Compound  Case  Functional  Remark  Result
a 6-atom Bi cluster on bare cubic TaN(100), distorted  lowest form found, unreacted with the surface  RPBE  the same calculation in r2SCAN+rVV10 missed its lab check; a larger cell may hold a lower, longer shape; a soft, vacancy-free slab, unlike the real crystal  energy gain per atom on clustering of isolated adatoms (positive if clustering is favorable) 0.38 eV; energy cost of splitting off one atom as an isolated adatom 0.46 eV
4-atom Mn cluster on TiN(111) terminated by a complete O layer at the positions of the next N layer  most stable configuration found, no reaction with the surface  r2SCAN+rVV10  this method missed its lab check; an idealized termination  energy gain per atom on clustering of isolated adatoms (positive if clustering is favorable) -0.02 eV; energy cost of splitting off one atom as an isolated adatom -0.08 eV; average energy per atom needed to remove all atoms of the cluster from the surface to vacuum as free atoms 2.70 eV; reaction energy for dissociation into adsorbed fragments of 2 and 2 atoms 0.15 eV
a 5-atom Ti cluster on monolayer MoTe2  lowest form found, unreacted with the surface  r2SCAN+rVV10  this method missed its lab check  energy gain per atom on clustering of isolated adatoms (positive if clustering is favorable) 1.17 eV; ΔE per atom relative to bulk metal 1.89 eV; average energy per atom needed to remove all atoms of the cluster from the surface to vacuum as free atoms 2.99 eV; reaction energy for dissociation into adsorbed fragments of 3 and 2 atoms 2.59 eV
a 3-atom Re cluster on α-cristobalite SiO2(101) with 4.9 F per nm²  lowest form found, unreacted with the surface  DFT (PBEsol)  the same calculation in r2SCAN+rVV10 missed its lab check; rests on an intact structure that is metastable against reacting with the surface; a cluster reacted with the surface in this method  energy gain per atom on clustering of isolated adatoms (positive if clustering is favorable) 3.15 eV; ΔE per atom relative to bulk metal 5.58 eV; average energy per atom needed to remove all atoms of the cluster from the surface to vacuum as free atoms 3.20 eV